[r2SCAN+rVV10 with HSE06 band edges + a hydrogenic model with r2SCAN's band mass] CdI2-type HfS2, Cl_S center, optimal growth conditions for doping, Cl at -2.28 eV and S at -1.85 eV on a chemical-potential scale where the pure elements are 0 (remark: not checked against measurements): ΔE_f(q = 0) with the Fermi energy at the VBM = 0.45 eV
[r2SCAN with HSE06 band edges] ZB GaAs, Pt_i center, under the most favourable growth conditions for the dopant, Δμ_Pt = -0.94 eV relative to the elemental phase (remark: a lower state may be missing; the defect may not keep this charge in a larger cell; not checked against measurements): ΔE_f(q = +3) with the Fermi energy at the VBM = 3.42 eV
[r2SCAN with HSE06 band edges] anosovite-type Ta3N5, Zn_i center, under the most favourable growth conditions for the dopant, Δμ_Zn = 0 eV relative to the elemental phase (remark: a lower state may be missing; not checked against measurements): ΔE_f(q = +2) with the Fermi energy at the VBM = -2.48 eV, formation energy for E_F in the middle of the band gap = -0.21 eV
[HSE] ScAl7N8 in Cm, W on Al's site, an ordered alloy, on the 2a site with 4 N neighbours at a mean 1.91 Å, with the pure elements as reservoirs (remark: a hybrid suits this metal reservoir poorly; not checked against measurements): ΔE_f(q = -1) with the Fermi energy at the VBM = 10.11 eV, ΔE_f(q = -2) with the Fermi energy at the VBM = 14.97 eV